## Cd5GeBr12 in C2/m
r2SCAN+rVV10 results
E_f: -1.0 eV/atom

## Na2MnU2(C2O4)6·4H2O in P-1
r2SCAN+U results
E_f: -1.6 eV/atom

## La4NiZn in F-43m
DFT (r2SCAN) results
E_f: -0.2 eV/atom

## TiPd3Au2 in Cmmm
DFT (r2SCAN) results
E_f: -0.5 eV/atom